Computed values

TaS in P-6m2 by DFT (PBEsol) => elastic constant C13 165.6 GPa, elastic constant C33 381.8 GPa, elastic constant C44 124.4 GPa, Poisson's ratio (Hill average) 0.297, longitudinal speed of sound in a polycrystal 5.465 km/s, transverse speed of sound in a polycrystal 2.935 km/s
NaAgPtH6 in No. 149 by DFT (PBEsol) => elastic constant C13 10.60 GPa, elastic constant C33 29.45 GPa, elastic constant C44 3.40 GPa, Poisson's ratio (Hill average) 0.380